Calculated properties

Crystal; Space group; Case; Theory; Remark; Result
Pb3SnMn2; Fmm2, #42; biaxial ε_∥ = +2.4%, (001) plane; r2SCAN; -; "density of states within about 0.2 eV of the Fermi level 0.638 states/eV per atom; spin polarisation near the Fermi level -37.13 %; largest spin moment on one atom 3.830 μB"
Pt7Sb; Fm-3m, #225; -; PET-OMat-S (machine-learned potential); -; volume 16.2 Å³/atom
PtTi4S10; C2/m, #12; fixed Sn4PtS10 cell; r2SCAN+rVV10; -; "mean distance to the nearest neighbour 2.424 Å; mean distance from the Ti site to its 6 nearest neighbours 2.481 Å"
CsSiH; P2_1/m, #11; -; HSE06; -; calculated band gap 0.93 eV
ordered NiGe0.5Si0.5; P4/nmm, #129; -; PBEsol; doubtful; density of states within about 0.2 eV of the Fermi level 0.301 states/eV per atom
hexagonal-diamond Ge; P6_3/mmc, #194; under biaxial strain of +4.5% in the (11-20) plane, other dimensions fixed; MS-PBEl; -; calculated band gap 0.00 eV
C10H10CuN2S8; P-1, #2; -; optB88-vdW; -; volume 12.9 Å³/atom
RhCaN; P4_2/mmc, #131; -; SevenNet-l3i5 (machine-learned potential); -; formation energy -0.60 eV/atom